Task: estimate the HSE06 hybrid DFT result for the S_N defect in calcium magnesium nitride (space group P-3m1) (remark: further charges may be stable).
Answer: E(+1/0) - E_VBM 3.24 eV and E_CBM - E(+1/0) 0.01 eV